Simulation summary

[PET-OMat-S (machine-learned potential)] WSiC2 in P3m1: GH = 72.02 GPa, Young's modulus (Voigt–Reuss–Hill average) = 194.9 GPa, stiffness matrix element C11 = 338.3 GPa, stiffness matrix element C12 = 131.9 GPa, stiffness matrix element C13 = 151.3 GPa, stiffness matrix element C33 = 475.5 GPa
[SevenNet-0 (machine-learned potential)] AlCdInO4 in R3m: GH = 34.87 GPa, Young's modulus (Voigt–Reuss–Hill average) = 96.91 GPa, stiffness matrix element C11 = 191.5 GPa, stiffness matrix element C12 = 110.0 GPa, stiffness matrix element C13 = 119.8 GPa, stiffness matrix element C33 = 246.4 GPa
[SCAN] wurtzite InAs in P63mc (remark: doubtful): GH = 21.45 GPa, Young's modulus (Voigt–Reuss–Hill average) = 57.45 GPa, Poisson's ratio (Hill) = 0.339, theoretical Vickers hardness (Hv, empirical model) = 3.239 GPa, longitudinal sound velocity vl (polycrystalline) = 3.973 km/s, S-wave velocity of the polycrystalline material = 1.960 km/s; vs expt.: InAs (F-43m): shear modulus = 28 GPa, Young's modulus = 74 GPa, Poisson's ratio = 0.3, microindentation hardness = 380 kgf/mm², or 3.73 GPa, longitudinal speed of sound = 4.2 km/s, transverse speed of sound = 2.35 km/s
[SevenNet-0 (machine-learned potential)] NiRhAl2 in P4/mmm: GH = 34.47 GPa, Young's modulus (Voigt–Reuss–Hill average) = 97.12 GPa, stiffness matrix element C11 = 194.9 GPa, stiffness matrix element C12 = 171.8 GPa, stiffness matrix element C13 = 162.1 GPa, stiffness matrix element C33 = 219.4 GPa
[CHGNet 0.3.0 (machine-learned potential)] W2O3S3 in Cmmm: GH = 31.43 GPa, Young's modulus (Voigt–Reuss–Hill average) = 85.62 GPa, Poisson's ratio (Hill) = 0.362, longitudinal sound velocity vl (polycrystalline) = 5.245 km/s, S-wave velocity of the polycrystalline material = 2.439 km/s, θD from the mean sound velocity = 300.8 K
[MACE-MPA-0+D3(BJ) (machine-learned potential)] Y2InGaO6 in P-6m2: GH = 63.16 GPa, Young's modulus (Voigt–Reuss–Hill average) = 167.6 GPa, stiffness matrix element C11 = 227.0 GPa, stiffness matrix element C12 = 118.9 GPa, stiffness matrix element C13 = 131.1 GPa, stiffness matrix element C33 = 231.7 GPa
[SevenNet-0 (machine-learned potential)] Ce2ZrS6 in P-3m1: GH = 19.58 GPa, Young's modulus (Voigt–Reuss–Hill average) = 54.30 GPa, stiffness matrix element C11 = 108.8 GPa, stiffness matrix element C12 = 66.61 GPa, stiffness matrix element C13 = 70.27 GPa, stiffness matrix element C33 = 89.87 GPa
[DFT (PBEsol)] B2 SiRu: GH = 122.7 GPa, Young's modulus (Voigt–Reuss–Hill average) = 319.7 GPa, stiffness matrix element C11 = 524.2 GPa, stiffness matrix element C12 = 142.9 GPa, stiffness matrix element C44 = 90.67 GPa
[SevenNet-0 (machine-learned potential)] Gd2Au2GaAs in P-6m2: GH = 19.43 GPa, Young's modulus (Voigt–Reuss–Hill average) = 54.41 GPa, stiffness matrix element C11 = 155.9 GPa, stiffness matrix element C12 = 123.0 GPa, stiffness matrix element C13 = 68.20 GPa, stiffness matrix element C33 = 82.79 GPa
[CHGNet 0.3.0 (machine-learned potential)] bcc Fe in Im-3m: GH = 25.62 GPa, Young's modulus (Voigt–Reuss–Hill average) = 71.30 GPa, stiffness matrix element C11 = 111.3 GPa, stiffness matrix element C12 = 108.3 GPa, stiffness matrix element C44 = 78.40 GPa, Poisson's ratio (Hill) = 0.391; vs expt.: shear modulus = 82 GPa (α bcc), Young's modulus = 206 GPa (commercially pure), C11 = 228 GPa (single crystal, 298 K, adiabatic), C12 = 140 GPa (α, 298 K), C44 = 116 GPa (α (ferrite), single crystal), Poisson's ratio = 0.293 (293 K, soft)
[SevenNet-0+D3(BJ) (machine-learned potential)] PbSrZr2O6 in Cmmm: GH = 80.04 GPa, Young's modulus (Voigt–Reuss–Hill average) = 204.8 GPa, Poisson's ratio (Hill) = 0.279, longitudinal sound velocity vl (polycrystalline) = 6.258 km/s, S-wave velocity of the polycrystalline material = 3.464 km/s, θD from the mean sound velocity = 473.7 K
[DFT-LDA] GeSSe in P3m1: GH = 14.16 GPa, Young's modulus (Voigt–Reuss–Hill average) = 38.10 GPa, stiffness matrix element C11 = 88.33 GPa, stiffness matrix element C12 = 62.02 GPa, stiffness matrix element C13 = 24.31 GPa, stiffness matrix element C33 = 36.27 GPa